DFT results

1. Ni7In3 (space group C2/m, monoclinic): r2SCAN volume 13 Å³ per atom
2. Mg5ZnO6 (space group C2/m, monoclinic): r2SCAN bulk modulus 171 GPa
3. Hf2V3Pt (space group R-3m, rhombohedral): r2SCAN states at Fermi level with spin-orbit coupling 0.82 per eV per atom, cohesive energy with spin-orbit coupling 5.67 eV/atom
4. ordered CaI1.5Cl0.5 (space group C2/m, monoclinic): r2SCAN+rVV10 mean Bader charge (Ca) 1.54 e, mean Bader charge (I) -0.75 e, mean Bader charge (Cl) -0.82 e
5. Au3Bi5Sb (space group P31m, trigonal): r2SCAN+rVV10 volume 27 Å³ per atom
6. Pb5Bi2S8 (space group P-3m1, trigonal): r2SCAN+rVV10 mean Bader charge (Pb) 1.05 e, mean Bader charge (Bi) 1.33 e, mean Bader charge (S) -0.99 e
7. ordered MgIn0.5Ga0.5 (space group P4/mmm, tetragonal): r2SCAN resistivity times mean free path along worst axis 8.77 ×10⁻¹⁶ Ω m²
8. ZnIn2Te4 (space group I-42m, tetragonal): r2SCAN+rVV10 bulk modulus 32 GPa
9. BaCa2LaTe4 (space group P2/m, monoclinic): r2SCAN+rVV10 electrons per atom (filled shells, Ba 5p) 6.0, band centre from the Fermi level (filled shells, Ba 5p) -14.54 eV, electrons per atom (filled shells, La 5d) 2.1, electrons per atom (filled shells, La 4f) 0.2, band centre from the Fermi level (filled shells, La 4f) -2.71 eV, electrons per atom (filled shells, Te 5s) 1.8
10. La3Rh2Ga3 (space group C2/m, monoclinic): r2SCAN mean Bader basin volume (La) 23.6 Å³, mean Bader basin volume (Rh) 21.8 Å³, mean Bader basin volume (Ga) 24.8 Å³
11. KSn2(AsO4)3 (space group R-3c): r2SCAN mean Bader basin volume (K) 21.0 Å³, mean Bader basin volume (Sn) 9.6 Å³, mean Bader basin volume (As) 7.8 Å³, mean Bader basin volume (O) 17.1 Å³
12. CaLa2Cu (space group P4mm, tetragonal): r2SCAN unscreened plasma energy of free electrons 3.59 eV, least unscreened plasma energy over polarisations 3.03 eV, lowest plasmon 10.05 eV, plasmonic quality −ε1/ε2 at 633 nm 0.70, sunlight absorbed by an opaque piece 33 %, daylight through a 10 nm film 30 %
13. CsFe2F6 (space group Pnma, orthorhombic): HSE06 calculated least direct gap 1.43 eV
14. Ti6IrGa5 (space group Immm, orthorhombic): r2SCAN hydrostatic bulk modulus 135 GPa
15. TlCa2PuBr8 (space group P2/m, monoclinic): r2SCAN+rVV10 calculated band gap 0.9 eV
16. Ni4CuGa3 (space group P4/mmm, tetragonal): r2SCAN nearest neighbours (Ni–Ga) 2.48 Å, nearest neighbours (Ni–Cu) 2.50 Å
17. Ca3Mg7Ga4 (space group C2/m): r2SCAN elastic constant (C44) 42.8 GPa, elastic constant (C55) 15.8 GPa, elastic constant (C66) 35.2 GPa, elastic constant (C15) -9.4 GPa, elastic constant (C25) 2.9 GPa, elastic constant (C35) 2.4 GPa
18. SrAgPaS4 (space group Imma, orthorhombic): r2SCAN+rVV10 shifted to the HSE06 gap refractive index at 589 nm (along a) 3.41, refractive index at 589 nm (along b) 2.84, refractive index at 589 nm (along c) 3.16
19. ordered Sr0.5Ca0.5Sn3 (space group P4/mmm, tetragonal): r2SCAN mean interband ε2 from 800 to 2500 nm 90
20. YHf2Ga9 (space group P4/mmm, tetragonal): r2SCAN reflectance (450 nm) 64 %, reflectance (550 nm) 62 %, reflectance (633 nm) 61 %, reflectance (650 nm) 61 %
21. Ba2NiZn (space group R3m, rhombohedral): r2SCAN+rVV10 elastic constant (C11) 39.1 GPa, elastic constant (C12) 19.5 GPa, elastic constant (C13) 7.2 GPa, elastic constant (C33) 22.7 GPa, elastic constant (C44) 2.9 GPa, elastic constant (C14) 1.3 GPa
22. NaLaRu2O8 (space group P1, triclinic): HSE06 calculated band gap 2.5 eV
23. Ca9Sn3N2 (space group P-3m1, trigonal), 119Sn Mössbauer effect: r2SCAN mean isomer shift against CaSnO3 or SnO2 1.79 mm/s
24. Sr3CuIn3 (space group C2/m): r2SCAN plasma frequency 2.83 eV, rms Fermi velocity 3.81 ×10⁵ m/s, resistivity times mean free path 27.8 ×10⁻¹⁶ Ω m², lowest plasma frequency 1.58 eV, highest plasma frequency 4.28 eV, resistivity times mean free path along best axis 13.3 ×10⁻¹⁶ Ω m²